{"compound": "CdNp4O12", "space_group": "C2/m", "method": "r²SCAN+U", "Cd-site Vzz [×10²¹ V/m²]": 20.4, "EFG asymmetry parameter η at the Cd site": 0.08}
{"compound": "C12H22Er2O23", "space_group": "P1", "method": "r²SCAN+rVV10", "energy separation between the two highest valence bands [eV]": 0.01}
{"compound": "Ca2YbSbO6", "space_group": "Pc", "method": "r²SCAN", "electron DOS effective mass [m0]": 27, "electron effective density of states (Nc) at 300 K [per cm³]": 3.4e+21, "CB1–CB2 separation within the CBM spin channel [eV]": 0.00, "absolute energy difference between the majority- and minority-spin conduction band edges [eV]": 3.32, "effective mass (holes) [m0]": 13, "valence-band density-of-states effective mass [m0]": 4.9}
{"compound": "Sr2Ag3Zn4Al", "space_group": "P-4m2", "method": "r²SCAN", "formation energy [eV per atom]": -0.2}
{"compound": "Sc2RuPtGa4", "space_group": "Amm2", "method": "r²SCAN", "volume-normalized absorption cross section of a small nanosphere in water (400–700 nm) [μm²/μm³]": 16, "volume-normalized absorption cross section of a small nanosphere in water (700–1350 nm) [μm²/μm³]": 5.9}
{"compound": "K2TlRuCl6", "space_group": "P-1", "method": "r²SCAN+rVV10", "net magnetization [Bohr magnetons per atom]": 0.0}
{"compound": "Zn5Ga2Al12", "space_group": "Immm", "method": "r²SCAN", "3p-projected electron count per Al site in the occupied bands": 2.3, "Al 3p-band center vs. EF (occupied states) [eV]": -4.49}
{"compound": "Ti2FeB2", "space_group": "Cmmm", "method": "r²SCAN", "d ln μ/d ln V of the magnetic moment μ": 5.68, "incompressibility K [GPa]": 184}
{"compound": "alpha-CsPbCl3", "method": "r²SCAN+rVV10", "5p-projected electron count per Cs site in the occupied bands": 6.0, "barycentre of the filled part of the Cs 5p band referenced to the valence band edge Ev [eV]": -8.39, "6s-projected electron count per Pb site in the occupied bands": 1.9, "barycentre of the filled part of the Pb 6s band referenced to the valence band edge Ev [eV]": -6.92, "6p-projected electron count per Pb site in the occupied bands": 1.3, "3p-projected electron count per Cl site in the occupied bands": 5.6}
{"compound": "Mg4Zn3Ga4", "space_group": "P2/m", "method": "r²SCAN", "interband ε2 at 0.5 eV": 83, "interband ε2 at 0.75 eV": 50, "interband ε2 at 1 eV": 37, "interband ε2 at 1.25 eV": 31, "interband ε2 at 1.5 eV": 35, "interband ε2 at 2 eV": 30}
{"compound": "Hf4V3Mn5", "space_group": "Amm2", "method": "r²SCAN", "bare plasma frequency ωpl [eV]": 1.97, "rms band velocity at the Fermi level [×10⁵ m/s]": 2.07, "bulk resistivity × electron mean free path [×10⁻¹⁶ Ω m²]": 28.2, "minimum unscreened plasma frequency [eV]": 1.87, "largest principal value of ωp [eV]": 2.11, "figure of merit ρλ along the optimal transport axis [×10⁻¹⁶ Ω m²]": 23.9}
{"compound": "Fe4CoRh3", "space_group": "P4/mmm", "method": "r²SCAN", "cell volume per atom [Å³ per atom]": 13}
{"compound": "Y2Bi", "space_group": "P4/nmm", "method": "r²SCAN+rVV10", "mean Y Bader volume [Å³]": 20.7, "mean Bi Bader volume [Å³]": 44.6}
{"compound": "Mg6CrS8", "space_group": "Fm-3m", "method": "r²SCAN", "net magnetization [Bohr magnetons per atom]": 0.2}
{"compound": "CeP2S6", "space_group": "P4_2/m", "method": "r²SCAN+rVV10", "formation energy [eV per atom]": -0.9}
{"compound": "VCoPd", "space_group": "C2/m", "method": "r²SCAN", "remark": "metallic, and in good metals electrons carry most of the heat", "Pugh ratio (K/G)": 2.67, "longitudinal wave velocity [km/s]": 5.74, "transverse sound velocity [km/s]": 2.87, "average speed of sound [km/s]": 3.22, "Debye temperature (ΘD) [K]": 409, "minimum lattice thermal conductivity κ_min [W/m-K]": 1.2}
{"compound": "Mg3CrH7", "space_group": "Cmcm", "method": "r²SCAN", "cell volume per atom [Å³ per atom]": 9}
{"compound": "Na2TlCu2Cl6", "space_group": "P-1", "method": "r²SCAN+rVV10", "shortest Cu–Cl bond length [Å]": 2.21, "shortest Na–Cl bond length [Å]": 2.73, "shortest Tl–Cl bond length [Å]": 3.09}
{"compound": "Ta6CrRu3", "space_group": "P2_1/m", "method": "r²SCAN", "formation energy [eV per atom]": -0.3}
{"compound": "SrAg3Ge2", "space_group": "C2/m", "method": "r²SCAN", "electronic DOS at the Fermi energy [per eV per atom]": 0.47}
{"compound": "SrIrPd2Al4", "space_group": "R-3m", "method": "r²SCAN", "ρλ figure of merit along the worst transport axis [×10⁻¹⁶ Ω m²]": 27.5}
{"compound": "PdPt4Au4", "space_group": "I4/mmm", "method": "r²SCAN", "interband ε2 at 3 eV": 10, "interband ε2 at 5 eV": 4.9}
{"compound": "NiIrBi6", "space_group": "C2/m", "method": "r²SCAN+rVV10", "average Bader charge of Ni [e]": -0.23, "average Bader charge of Ir [e]": -0.82, "average Bader charge of Bi [e]": 0.18}
{"compound": "BaPd2Ga", "space_group": "P6_3/mmc", "method": "r²SCAN", "interband ε2 at 0.5 eV": 61, "interband ε2 at 0.75 eV": 30, "interband ε2 at 1 eV": 18, "interband ε2 at 1.25 eV": 12, "interband ε2 at 1.5 eV": 7.7, "interband ε2 at 2 eV": 8.2}